Calculated properties

formula, theory, grain boundary segregation energy per defect [eV], grain boundary energy [J/m²], GB excess volume [Å]
"a Σ3(112) grain boundary in Rh with its tight atom taken out, in a 4-fold cell", PET-MAD (a learned potential), -0.0598, 1.28, 0.332